Computed values

## MgCdZnTe3 (Cm)
r²SCAN+SOC results
electron band mass: 0.13 m0

## MgGa2Te4 (I-42m), (101) facet, 5.4 Å thick
HSE results
surface energy: 0.31 J/m2

## ZnGa2SnN4 (I-4), neutral O at an interstitial site, 40-atom cell, chemical potentials of the pure elements
GGA-PBEsol results
formation energy E_f: 1.26 eV

## La3Rh2In3 (P-62m)
HSE results
remark: doubtful: it includes the strain energy of another functional's geometry
E_f: -0.77 eV per atom

## Au2SnBi2 (P2_1/m)
r²SCAN results
min. internuclear distance: 2.686 Å

## HfAgZn (P-62m), neutral Ag-on-Hf antisite defect, 27-atom cell, chemical potentials of the pure elements
GGA-PBEsol results
formation energy E_f: 0.88 eV

## La2CoCuC (P4/mmm), neutral Co vacancy defect, 30-atom cell, chemical potentials of the pure elements
GGA-PBEsol results
formation energy E_f: 3.22 eV

## ScRhCuSi2 (I-4m2), (100) surface, 3.8 Å film
r²SCAN results
D(E) averaged from about 0.2 eV below to about 0.2 eV above EF: 0.599 states/eV per atom

## NaAlSe2 (I-42d), (110) facet, 4.7 Å thick
r²SCAN results
E_vac − E_VBM: 5.71 eV

## Y2HfN3 (I4/mmm), neutral Hf-on-Y antisite defect, 30-atom cell, chemical potentials of the pure elements
r²SCAN results
formation energy E_f: 0.15 eV

## FrK2CrO4 (I-42m), (100) facet, 6.4 Å thick
GGA-PBEsol results
magnetization M: 0.12 μB/atom

## Mg3Y2Cu (P6_3/mmc), (10-10) facet, 5.1 Å thick
GGA-PBEsol results
surface energy: 0.99 J/m2

## SrCa3O4 (Pm-3m)
DD-RSH-CAM results
calculated max. energy gap near EF: 6.853 eV
calculated gap between the highest occupied and lowest unoccupied levels: 6.853 eV

## GeSi11 (Fmm2)
r²SCAN results
lattice constant a: 3.857 Å
lattice parameter b: 9.425 Å
lattice parameter c: 28.37 Å

## Ca2Cu2Ga (C2/c), (010) facet, 11.1 Å thick
GGA-PBEsol results
surface energy: 0.95 J/m2

## Ge2SnF8, isolated sheet
r²SCAN+rVV10 results
E_vac − E_CBM: 3.25 eV